{"formula": "interstitial H near the interface of orthorhombic Hf0.5Zr0.5O2(100) on amorphous SiO2", "case": "0.9 Å into the amorphous SiO2 from interface 1, bonded to 1 O at charge +1, bonded to 1 Si at charge -1", "xc": "TASK", "remark": "one site in one model; a metastable level in HSE06; the H stays a proton, with its electrons on the stack's own atoms; the same calculation in HSE06 missed its lab check", "transition level above valence band of orthorhombic Hf0.5Zr0.5O2 (+1/0) [eV]": 5.18, "transition level above valence band of orthorhombic Hf0.5Zr0.5O2 (0/-1) [eV]": 1.55}